Simulation summary

binary-encounter-Bethe (BEB) theory on G0W0 levels//ωB97X-D3(BJ) predicts that gaseous InEtCl (name: chloro(ethyl)indium) (remark: not checked against measurements) has a total ionisation cross section σ_ion for 8 eV electrons of 0.0136 Å², a total ionisation cross section σ_ion for 10 eV electrons of 0.299 Å², a total ionisation cross section σ_ion for 12 eV electrons of 1.09 Å², a total ionisation cross section σ_ion for 15 eV electrons of 2.96 Å², a total ionisation cross section σ_ion for 20 eV electrons of 6.23 Å² and a total ionisation cross section σ_ion for 30 eV electrons of 10.5 Å².
r2SCAN+rVV10 gives the band of the Si-O stretch of OH bonded to Si (mixed with the bend of OH bonded to Si; motion of the slab's own bonds; 9 modes per cell) at the reacting site before the step O-H* + Si(nPr)(OMe)3 → O-Si(nPr)(OMe)2* + MeOH on alpha-cristobalite SiO2 (101) surface carrying 4.9 × 10¹⁴ single silanols/cm² (1.6 nm² surface cell) (remark: such values missed their lab check in r2SCAN+rVV10) a lowest harmonic frequency in the band of 889 1/cm, a harmonic wavenumber of the highest mode in the band of 957 1/cm, an ω_harm for an E-field along the surface normal of 930 1/cm and a harmonic IR band position for light polarized parallel to the surface of 913 1/cm.
HSE06 on r2SCAN geometries predicts that an In atom (bonded to 5 O; to 4 O without the defect; 3.93 Å from the defect) at interstitial H (charge -1; as H on metal; nearest metals Zn at 1.6 Å, Zn at 1.7 Å, Zn at 2.8 Å, Zn at 3.1 Å and Zn at 3.2 Å) in amorphous In-Zn mixed oxide with a molar In-to-Zn ratio of 1:3 (remark: such values missed their lab check, which had only other elements; a learned potential made the glass; usually not the lowest form at this charge; includes a lasting rearrangement of the glass) has a quadrupole coupling constant C_Q of ¹¹⁵In of -228 MHz.
HSE06 on r2SCAN geometries predicts that an O atom (bonded to 2 In and 1 Ga at 1.79 to 2.23 Å) in amorphous In-Ga oxide (In:Ga = 1:2) (defect-free, quenched sample 4) (remark: such values missed their lab check; a learned potential made the glass) has a C_Q (e²qQ/h) of ¹⁷O of 5.63 MHz.
r²SCAN gives TiB2 (P6/mmm, no. 191) (AlB2 structure, sheared on the (10-10) plane in the [-12-10] direction, all other stresses zero) a ρv² of the slowest elastic wave under 28% shear strain of 29.8 GPa.
TASK predicts that a near-interface V_N–H defect in the HfO2/GaN(0001) stack (1.5 Å from the HfO2/Ga-face GaN(0001) interface (interface 1), on the GaN side) (remark: one site in one model; shallow levels aren't counted; the passivant doesn't stay bonded at the defect; includes a wider rearrangement of the stack; its depth differs with its charge) has an equilibrium charge state with EF = E_VBM of GaN of 4 e and a q (EF at GaN CBM) of -2 e.
GGA-PBEsol gives Co on W's site at the ⟨100⟩ edge dislocation in W (Im-3m) (Burgers vector ⟨100⟩, line along ⟨011⟩, glide plane (011), one defect per 8.9 Å of line) a nearest-neighbor distance of Co in the bulk of 2.71 Å, a Löwdin atomic charge on Co (bulk) of 0.50 e and a Hirshfeld magnetic moment of Co in the bulk of 1.41 Bohr magnetons.
r2SCAN+rVV10//rev-vdW-DF2 gives the reaction HiPr-amd* → iPr-amd* + H* on Al-terminated Ni2Al3(10-11) (HiPr-amd: N,N'-diisopropylacetamidine, iPr-amd: N,N'-diisopropylacetamidinate) (remark: not checked against measurements) a surface reaction energy ΔE, each adsorbate in its own cell of -0.61 eV.
r²SCAN predicts that the (N_O–N_O) defect complex in A-type La2O3 (charge +4, at a 4-fold site of O, Ci but nearly C2h symmetry, local vibrational mode: the only one, mainly a stretch of N-N) has a fractional contribution of one of the defect's two nitrogen atoms to the kinetic energy of the mode of 0.50, an E_kin(atom)/E_kin(mode) for the other of the two N atoms in the defect of 0.50 and an inclination to the c axis of the motion of the other atom of the defect's nitrogen pair of 52 degrees.
LDA on r2SCAN+rVV10 geometries predicts that a short-circuited TiC(110)/Hf0.5Zr0.5O2(001)/TiC(110) capacitor with a ferroelectric Pca2_1 film (8 cation planes thick, ordered alloy, rock-salt TiC strained to fit the film, single domain, polarization counted from cubic fluorite) (remark: not checked against measurements; an electrode reconstructed; an interface reacted) has an internal electric field along the film normal (positive along the polarization) of -2.8 MV/cm.
B3LYP-D4/C-PCM gives the fourth transition state (TS4) of HF attack on the Si-N bond of the silicon nitride model cluster Si(NH2)2(OH)-NHSiH3 in water (6 further explicit waters, etchant at 1 mol/L, associative path; at this point: Si-F forms) a Si–N distance to the leaving group of 1.731 Å, a magnitude of the imaginary wavenumber of 110 1/cm, an internuclear distance of the nascent Si–F bond of 2.540 Å and a forming bond–leaving group bond angle of 175 degrees.
r2SCAN+rVV10 gives an MFM capacitor at V = 0 (film: Pca21 Hf0.5Zr0.5O2 (001), both electrodes: TaN (111) with Ta termination) (8 cation planes thick, ordered alloy, rock-salt TaN strained to fit the film, abrupt single-domain model, polarization counted from cubic fluorite, with 1/2 O removed and 1/2 N added for each outermost cation at its top interface, polarized away from the top interface) (remark: not checked against measurements; an electrode reconstructed) an internal electric field along the film normal (positive along the polarization) of 2.8 MV/cm.
HSE06 (partly with r2SCAN force constants) + T-matrix and Boltzmann transport gives a F_P center in zinc blende BP (F-43m, no. 216) (q = -1, S = 1/2, F relaxed off-site, no electron-phonon scattering, defect density 1e20 cm⁻³) (remark: the same calculation in r2SCAN missed its lab check on dopants that give free carriers; leaves out scattering by the defect's spin or reorientation; from a small supercell, whose images affect the defect strongly) a decrease in the lattice contribution to the thermal conductivity at room temperature of 70 % and a 1/κ_defective − 1/κ_pristine at room temperature of 4.3 m K/kW.
r2SCAN ΔSCF on r2SCAN+rVV10 geometries gives an O atom (in C4H10AlO; bonded to C and Al) of the adsorbed product of the step Ge-H* + AlMe2(OiPr) → Ge-AlMe(OiPr)* + CH4 on dimerized Ge(100) (2×1) with a monolayer of H, one on each dimer atom (adsorbate coverage of 0.78 per nm²) (remark: not checked against measurements; the product may have lower forms) a shift in oxygen 1s binding energy from that of oxygen bonded to carbon and aluminum in dimethylaluminium isopropoxide vapour of -1.01 eV, an initial-state part of the O 1s shift (relative to O bonded to C and Al in gaseous AlMe2(OiPr)) of 0.53 eV and a final-state (screening) part of the O 1s shift (relative to O bonded to C and Al in gaseous AlMe2(OiPr)) of -1.54 eV.
HSE predicts that a W_i center in alpha-Al2O3 (R-3c, no. 167) (net magnetization 1 μB (q = +1), 0 μB (q = 0)) (remark: such barriers missed their lab check, and real ones can be far lower) has a classical electron capture barrier at charge +1 from the configuration coordinate diagram of 0.16 eV and an electron capture barrier from Marcus theory (initial charge state +1) of 0.15 eV.
r²SCAN gives a Mo_Ga center in ZB GaAs (lowest-energy structure taken separately for each charge) (remark: the spin is unsure) an Ω_rel at q = 0 of 3.0 Å^3, a minimum dE_f/dε over defect orientations for biaxial tensile strain in the (001) plane, charge state 0 of -23 meV/%, a (dE_f/dε_∥)_max over orientations, (001) biaxial strain, tension positive, q = 0 of 0 meV/%, a strain derivative of the defect formation energy for uniaxial stress along [110] (tensile strain positive), charge state 0, minimum over defect orientations of -12 meV/% and a strain derivative of the defect formation energy for uniaxial stress along [110] (tensile strain positive), charge state 0, maximum over defect orientations of 0 meV/%.